Formula  Space group  System  Functional  Remark  Result
MgHg4Se5  I-4m2  -  r2SCAN  -  volume 28.9 Å³/atom
MgZnSn2P3Sb  P1  -  PBEsol+D3(BJ)  -  hole mass (harmonic mean over directions) 0.152 m_e
KBe4As3  P4/mmm  -  PBEsol  doubtful  mean electronic relative permittivity 9.052; mean lattice thermal conductivity at 300 K 5.708 W/(m K); lattice thermal conductivity across the c axis at 300 K 7.785 W/(m K); lattice thermal conductivity along the c axis at 300 K 1.556 W/(m K); mean lattice thermal conductivity at 300 K with a single isotope of each element 5.732 W/(m K); long-wavelength refractive index (mean over directions) 3.009
SrNi2Si2N  I4/mmm  +2% uniaxial strain along [100]  PBEsol  -  lowest optical phonon at the zone centre (negative if imaginary) 131.4 cm⁻¹
Au4In3  I4/mmm  -  HSE06  -  volume 20.1 Å³/atom
Ga4N3As  P3m1  +3% uniaxial strain along [1-100], other dimensions held  PBEsol  -  lowest optical phonon at the zone centre (negative if imaginary) 53.81 cm⁻¹
AuBiS2  R-3m  +1.5% biaxial strain in the (0001) plane, other dimensions held  DSH  -  calculated smallest direct gap 2.544 eV
Cd5ZnSeS3Te2  Cm  -3% biaxial strain in the (010) plane  PET-OMAD-S (machine-learned potential)  -  volume 26.5 Å³/atom
zircon-type LuVO4  I41/amd  +2.4% biaxial strain in the (001) plane, other dimensions held  r2SCAN  -  lowest optical phonon at the zone centre (negative if imaginary) 99.16 cm⁻¹
LiGaSSe  I212121  -  HSE06  -  volume 21.6 Å³/atom
Cd3S2Se  P-4m2  -  r2SCAN  -  formation energy -0.80 eV/atom
MoWRh6  P-6m2  -  PET-OMAD-S (machine-learned potential)  -  formation energy -0.29 eV/atom